First-principles data

r2SCAN predicts that an O atom (bonded to 2 Ga and 2 Zn; to 1 In, 2 Ga and 1 Zn without the defect; 3.34 Å from the defect) at an O vacancy holding one H (charge -1; as H on metal; the missing O was bonded to 1 In, 1 Ga and 1 Zn; nearest metals Zn at 1.8 Å, In at 1.8 Å, In at 2.8 Å, In at 2.9 Å and Ga at 3.1 Å) in amorphous mixed oxide of indium, gallium and zinc in the atomic proportions 4:2:3 (remark: such values missed their lab check; a learned potential made the glass; metals trap two of the electrons, and in HSE06 such forms are almost never as stable as charge +1) has an oxygen-17 quadrupolar coupling C_Q of -2.43 MHz and a η (EFG) of 0.45.
HSE06 (partly with r2SCAN force constants) + T-matrix and Boltzmann transport gives N on a lattice site in elemental silicon (charge state +1, free-carrier scattering neglected, defect concentration 1 × 10²⁰ cm⁻³) (remark: the same calculation in r2SCAN missed its lab check on dopants that give free carriers) a mean phonon scattering rate at 1 THz due solely to defect-induced IFC changes of 0.0094 ns⁻¹, a mean phonon scattering rate at 1.5 THz due solely to defect-induced IFC changes of 0.057 ns⁻¹, a mean phonon scattering rate at 2 THz due solely to defect-induced IFC changes of 0.23 ns⁻¹, a mean phonon scattering rate at 3 THz due solely to defect-induced IFC changes of 2.8 ns⁻¹, a mean phonon scattering rate at 4 THz due solely to defect-induced IFC changes of 28 ns⁻¹ and a mean phonon scattering rate at 6 THz due solely to defect-induced IFC changes of 74 ns⁻¹.
DD-PBE0 predicts that oxygen vacancy in amorphous mixed Ga–Zn oxide, metal ratio Ga:Zn = 1:2 (remark: a learned potential made the glass; not checked against measurements) has a σ over sites of the lowest single-hop barrier for vacancy migration, charge +2 of 0.35 eV.
r2SCAN gives an O atom (bonded to 3 In and 1 Ga; to 2 In and 1 Ga without the defect; 2.48 Å from the defect) at an O vacancy (charge +2; the missing O was bonded to 2 In and 1 Ga; nearest metals In at 2.1 Å, Ga at 2.5 Å, In at 2.6 Å, In at 3.2 Å and In at 3.3 Å) in amorphous In-Ga oxide (In:Ga = 1:1) (remark: not checked against measurements; a learned potential made the glass; includes a lasting rearrangement of the glass; without the cell's charged background, about 0.2 eV higher per unit of positive charge; with the core hole its sign may differ) an initial-state O 1s core-level shift (CLS) from the mean O binding energy in the defect-free film of -0.02 eV and a ΔEB(O 1s, initial state) with respect to the same site in the defect-free cell of 0.55 eV.
r2SCAN molecular dynamics predicts that a recoiling Al atom in aluminum(III) oxide (corundum, PKA CN = 6 (O), N = 190 atoms, T = 0 K, impulse ~3° off a ligand→PKA vector and 14° off a PKA→ligand vector, polar angle 61° from c, impact parameter b = 0.5 Å for the O atom 1.9 Å ahead, one MD run with E_PKA = 29.7 eV) has a ΔE_pot at 3.92 fs (relative to the pristine crystal) of 4.25 eV, a ΔE_pot at 4.76 fs (relative to the pristine crystal) of 6.84 eV, a ΔE_pot at 7.77 fs (relative to the pristine crystal) of 13.21 eV, a ΔE_pot at 10.79 fs (relative to the pristine crystal) of 9.31 eV, a ΔE_pot at 16.36 fs (relative to the pristine crystal) of 14.55 eV and a ΔE_pot at 25.21 fs (relative to the pristine crystal) of 18.93 eV.
PBEsol gives rock salt GaN with Y on 4.17% of the cation sites (stress-free, one quasi-random Ga46Y2N48 cell) (remark: the same calculation in r2SCAN+rVV10 missed its lab check) an energy above the wurtzite phase of 782.5 meV per formula unit.
PBEsol predicts that chlorine substituted for silicon at the (103)[010] symmetrical tilt grain boundary in C11b-structured WSi₂ (solute coverage of one atom per 1.00 nm²) (remark: not checked against measurements) has a Rice-Wang change in work of separation per solute atom, solute left in its as-cleaved position (negative if embrittling) of -3.41 eV.
LAK on r2SCAN geometries gives a Zn atom (bonded to 4 O at 1.91 to 2.06 Å) in amorphous InGaZnO₄ cooled from the melt at 270 K/ps (quenched sample no. 3, free of defects) (remark: such values missed their lab check; a learned potential made the glass) a QCC C_Q for Zn-67 of -19.0 MHz.
HSE06 ΔSCF on r2SCAN geometries predicts that the O atom (of those within 4 Å) whose 1s level changes most at an O vacancy (charge 0) in amorphous mixed oxide of indium, gallium and zinc in the atomic proportions 10:1:1 (remark: not checked against measurements; a learned potential made the glass; most sites may ionize in a larger cell; some sites include a lasting rearrangement of the glass) has an average O 1s binding energy shift of 14 sites with respect to the O average in the defect-free film of 0.06 eV, a minimum ΔEB(O 1s) over 14 sites, referenced to the mean for O in the defect-free film of -0.61 eV, a shift in O 1s core-electron binding energy (ΔCEBE) from the O average of the film without defects, maximum of 14 sites of 0.55 eV, an O 1s ΔBE spread (1σ over 14 sites) of 0.41 eV, a mean core-level binding-energy shift ΔEB of O 1s (3 sites bonded to 2 In and 1 Ga, zero at the O average of the defect-free film) of 0.35 eV and a mean O 1s binding energy of the 5 sites bound to 4 In minus that of all O atoms in the defect-free film of 0.01 eV.
LAK ΔSCF on r2SCAN geometries predicts that an In atom (neighbours O at 2.05, 2.10, 2.10, 2.14 and 2.26 Å; nearest metal In at 3.07 Å; 2.22 Å from the defect) at an O vacancy (charge +2; the missing O was bonded to 3 In and 1 Zn; nearest metals In at 2.2 Å, In at 2.2 Å, In at 2.4 Å, Zn at 2.9 Å and In at 3.6 Å) in amorphous mixed oxide of indium, gallium and zinc in the atomic proportions 2:1:1 (remark: not checked against measurements; a learned potential made the glass; includes a lasting rearrangement of the glass; without the cell's charged background, about 0.2 eV higher per unit of positive charge) has an indium 3d core-level binding energy minus its mean value in the film without defects of 0.44 eV.
HSE06 on r2SCAN geometries predicts that a Zn atom (bonded to 4 O at 1.89 to 2.06 Å) in amorphous In-Ga-Zn oxide (In:Ga:Zn = 2:2:1) (defect-free, quenched sample 5) (remark: such values missed their lab check; a learned potential made the glass; the sign means little, as η is near 1) has a QCC C_Q for Zn-67 of -23.7 MHz.
RPBE at r2SCAN's lattice predicts that a vacancy of C next to interstitial H in 4H-SiC [P63mc] (4H polytype, charge +1, Cs symmetry, local vibrational mode: the only one, mainly a stretch of Si-H) (remark: may depend on the cell's size and k-points; rough, as the stretch pulls hard on its neighbours) has an ω_harm of 1637 cm^-1.
rev-vdW-DF2 predicts that an ordered monolayer of the amine C8H19N (R-NH2 → RNH2*, R = octyl) on bare Cu(100) (4.51 molecules per nm², 2 per cell) (remark: this kind of calculation missed its lab check; such tilts were far too large; not every molecule is bonded to the surface) has an avg. tail tilt vs. surface normal of 34.5 degrees.
HSE06 gives F on O's site next to a vacancy of Y in cubic Y2O3 [Ia-3] (in its lowest form at each charge) (remark: not checked against measurements) a hydrostatic strain-induced shift in formation energy for charge state q = -2 at ΔV/V = -1.5%, with EF at the valence band maximum of 146 meV, a hydrostatic strain-induced shift in formation energy for charge state q = -2 at ΔV/V = +1.5%, with EF at the valence band maximum of -158 meV, a strain-induced change in formation energy of the defect in charge state -2 with the Fermi level at the valence band maximum, most favourable orientation, (001) biaxial strain of -2% of 48 meV, a strain-induced change in formation energy of the defect in charge state -2 with the Fermi level at the valence band maximum, most favourable orientation, (001) biaxial strain of +2% of -413 meV, a change in defect formation energy at -1% strain under uniaxial stress along [110] for charge state -2, most favorable orientation, Fermi level at the VBM of -25 meV and a change in defect formation energy at +1% strain under uniaxial stress along [110] for charge state -2, most favorable orientation, Fermi level at the VBM of -104 meV.
DD-PBE0 on HSE06 geometries predicts that a complex of N at the O position and a vacant La site in hexagonal lanthanum sesquioxide (charge +1, spin 1/2, on the O site with 4 La at a mean 2.39 Å, about C1 symmetry, nucleus: La with 7 O at 2.30 to 2.78 Å, 3.73 Å from the atom with the most spin) (remark: the isotropic part lacks core polarization) has an isotropic HFCC for lanthanum-139 of 19.4 MHz and a lanthanum-139 axial hyperfine parameter b (with A∥ = a + 2b) of 2.50 MHz.
transition-state theory on r2SCAN+rVV10 predicts that (1,3-cyclohexadiene)(p-cymene)ruthenium adsorbed on a full inhibitor layer of acetylacetone (enol) (bound by Hacac → C5H7O2* + ½ H2; 2.5 per nm²) on clean ruthenium (0001) surface (1.57 nm² supercell) (remark: not checked against measurements; with estimated vibrations) has an Arrhenius E_des for intact molecular desorption at 250 °C of 0.94 eV, a log10(A_des / s⁻¹) for molecular desorption at 250 °C of 18.9, a common logarithm of k_des in s⁻¹ for the molecularly adsorbed species leaving intact at 150 °C of 7.8, a common logarithm of k_des in s⁻¹ for the molecularly adsorbed species leaving intact at 250 °C of 9.9 and a common logarithm of k_des in s⁻¹ for the molecularly adsorbed species leaving intact at 350 °C of 11.3.
HSE06 on r2SCAN geometries predicts that SnO₂ (P42/mnm) with a substitutional sulfur concentration of 1.7×10²¹ cm⁻³ (3.12% of the oxygen positions) (periodic array of neutral dopants, at the undoped r2SCAN lattice, site symmetry m, no spin-orbit coupling) (remark: this method missed its lab check; another form is close in energy, and other methods may prefer it; other states lie between the host-like edges) has a calculated dopant-induced band-gap change ΔEg between host-derived band edges of 0.311 eV.
transition-state theory on rev-vdW-DF2//r2SCAN+rVV10 gives RuO4 adsorbed on a full inhibitor layer of butyltrihydroxysilane (bound by Si(nBu)(OH)3 + NH2* → SiC4H11O3* + NH3; 3.4 per nm²) on amorphous Si₃N₄ film surface with NH₂ and NH site densities of 4.3 and 4.3 nm⁻², respectively (1.16 nm² supercell) (remark: not checked against measurements; one patch of a glass that a learned potential made; the slab has a lower form; with estimated vibrations) a common logarithm of k_des in s⁻¹ for the molecularly adsorbed species leaving intact at 150 °C of 12.9.
LAK on r2SCAN geometries gives a Ga atom (neighbours O at 1.81, 1.83 and 1.92 Å; H at 1.58 Å; nearest metal Zn at 2.78 Å; 1.58 Å from the defect) at an O vacancy holding two H (charge +2; as one H on metal and a hydroxyl; the missing O was bonded to 1 In, 2 Ga and 1 Zn; nearest metals Ga at 1.7 Å, Ga at 2.2 Å, In at 2.4 Å, Zn at 2.5 Å and Zn at 3.6 Å) in amorphous mixed oxide of indium, gallium and zinc in the atomic proportions 1:2:1 (remark: such values missed their lab check; a learned potential made the glass) a C_Q (e²qQ/h) of ⁷¹Ga of 23.4 MHz and a η (EFG) of 0.45.
optB88-vdW//r2SCAN+rVV10 gives bis(cyclopentadienyl)ruthenium adsorbed on a full inhibitor layer of acetic acid (bound by AcOH + OH* → C2H3O2* + H2O; 3.4 per nm²) on amorphous SiO2 with 4.1 OH per nm² (1.45 nm² cell) (remark: not checked against measurements; one patch of a glass that a learned potential made; the slab has a lower form) an adsorption energy for molecular (undissociated) adsorption, negative if favourable of -0.86 eV.
transition-state theory on RPBE//r2SCAN+rVV10 predicts that the etch step *MoO2F + *F → MoO2F2(g) (the Mo is an adatom, and takes F from the terrace) on Mo(110) bearing 3.6 terrace F per nm² (1.12 nm² surface cell) (remark: not checked against measurements; the products lie above the transition state) has a log10(k/s⁻¹) from the start of the reaction path at 25 °C of 4.5, a log10(k/s⁻¹) from the start of the reaction path at 250 °C of 8.1 and a log10(k/s⁻¹) from the start of the reaction path at 600 °C of 10.0.
r2SCAN+rVV10 predicts that perovskite-type SrTiO₃ in which calcium replaces 2 of the strontium atoms in 8 formula units (single SQS, fully relaxed, space group Pmm2, pseudocubic a ≤ b ≤ c) (remark: not checked against measurements; the perovskite cell's tilts and polarity may come from its cation order; omits the quantum motion that keeps real SrTiO3 non-polar; includes local shifts around the defects) has a polar displacement parallel to a averaged over titanium sites of 0.000 Å, a mean Ti polar displacement along the b axis of 0.000 Å and an average polar shift of Ti in the c direction of 0.091 Å.
r2SCAN predicts that Os on a lattice site in germanium (at the measured lattice, charge 0, atom: Ge with 1 Os at 2.38 Å and 3 Ge at 2.47 Å, 2.4 Å from the defect) has a ground-state Bader charge of Ge of 0.11 e and a shift in the QTAIM atomic charge of Ge from its value in the defect-free crystal of 0.11 e.
harmonic transition-state theory on rev-vdW-DF2 predicts that C₂H₂_ads → CHC_ads + H_ads on silicon-terminated Mo₃Si(110) (remark: this method missed its lab check on barriers) has a decadic logarithm of the forward rate coefficient in s⁻¹ at 200 °C of 5.9, a decadic logarithm of the forward rate coefficient in s⁻¹ at 300 °C of 7.2, a decadic logarithm of the forward rate coefficient in s⁻¹ at 400 °C of 8.1, a log₁₀(k_−1/s⁻¹), reverse step, per site with θ = 1 for each reacting adsorbate, T = 300 °C of 11.1 and a base-10 logarithm of the reactive sticking coefficient at 300 °C of 0.0.
HSE06 predicts that interstitial P in cubic boron monoarsenide (remark: a lower state may be missing; this method missed its lab check) has a highest stable defect charge state of 1 e and a q_min (lowest stable charge state) of -1 e.
PBEsol on rescaled r2SCAN geometries predicts that a free-standing 2.34 nm thick (010) film of nickel monosilicide [#62] (14 ML, T = 300 K, I ∥ [100]) (remark: not checked against measurements) has a ballistic conductance per unit width for a Fermi level shift of -0.2 eV of 15.6 G₀/nm, a ballistic conductance per unit width for a Fermi level shift of -0.1 eV of 16.3 G₀/nm, a ballistic conductance per unit width for a Fermi level shift of +0.1 eV of 17.7 G₀/nm and a ballistic conductance per unit width for a Fermi level shift of +0.2 eV of 19.0 G₀/nm.
HSE06 ΔSCF on r2SCAN+rVV10 geometries gives a surface Zn atom (bonded to 3 O, and to N of the adsorbate; 1.2 Å below the adsorbate-free surface's top heavy atom) beside the adsorbed product of the step O-H* + Sn(NMe2)4 → O-Sn(NMe2)3* + HNMe2 on (0001) face of wurtzite-structure ZnO after hydroxylation, carrying 5.6 OH bridges per nm² (adsorbed at an areal density of 0.92/nm²) (remark: its lab check passed, but had no case like this; the slab has an unscreened polarization field; the slab's own field lowers the top's lines by roughly 0.2 eV against the substrate's; the product may have lower forms) a Zn 2p3/2 binding energy shift relative to the substrate peak of 0.23 eV.
CCSD(T)//PBE0-D3(BJ) predicts that the gas-phase reaction B(SiH3)Cl2 → B(SiH3)Cl + Cl (remark: not checked against measurements) has a DH_298 (bond dissociation enthalpy) of 486.2 kJ/mol.
r2SCAN-D4/SMD//B3LYP-D4 gives the rupture of the Si–N bond of Si(NH₂)₂(OH)-NHSiH₃ (a molecular model of silicon nitride) by the HF₂⁻ anion together with the NH₄⁺ cation in water (extra explicit H2O: 3, etchant: 1 mol/L, preassociated, mechanism: associative) (remark: this method missed its lab check) a Gibbs free energy of the third intermediate (adduct) relative to the separated reactants at 25 °C of -51.3 kJ/mol, a ΔG(isolated reactants → H-transfer TS4) at 25 °C of -34.8 kJ/mol, a G_rel of the 4th intermediate (adduct, 25 °C, separated reactants as reference) of -32.4 kJ/mol, a ΔG(TS5) vs. separated reactants (H transfer, 25 °C) of -28.3 kJ/mol, a ΔG(INT5, adduct) at 25 °C relative to separated reactants of -26.7 kJ/mol and a free-energy change at 25 °C on going from the separated reactants to the sixth transition state (cleavage of the Si-N bond) of -14.2 kJ/mol.
r2SCAN predicts that N at the O position in cuprite red copper oxide (remark: the spin is unsure; this charge state isn't settled) has a N site-projected magnetic moment inside the PAW augmentation sphere, defect charge +1 of 0.12 μ_B.
B2GP-PLYP-D3(BJ)//ωB97X-D3(BJ) gives the gas-phase dissociative ionization e⁻ + CI3 → CI2 + I⁺ + 2 e⁻ (remark: not checked against measurements) a 0 K thermochemical threshold energy of 12.26 eV.
harmonic transition-state theory on r2SCAN+rVV10//rev-vdW-DF2 gives the reaction cyclo[CH(O)CHCHCHCHCH]* + O* → cyclo[CCHCH(O)CHCHCH]* + OH* on Rh(211) (remark: the same calculation in rev-vdW-DF2 missed its lab check on barriers; the slab's lower magnetic state isn't used) a log₁₀(k_−1/s⁻¹), reverse step, per site with θ = 1 for each reacting adsorbate, T = 300 °C of 4.9.